Crystal	Symmetry	Method	Result
Sr8Sb5Br	#82	HSE	calculated lowest direct bandgap 1.57 eV
Sr3Sc2O5Cl2	I4/mmm	r²SCAN	shear modulus G 47 GPa; Young's modulus 117 GPa
Rb3Ba5TiNb2VO15(O2)	P1	r²SCAN	calculated density 4.79 g/cc; energy above the lowest-energy combination of other phases 27 meV/atom; E_coh per atom 5.72 eV atom⁻¹
Y2CoHfO6	P21/c	r2SCAN+U+rVV10	maximum local magnetic moment 2.61 μB; magnetization 0.00 T; E(lowest non-FM order) − E(FM) -2 meV per magnetic atom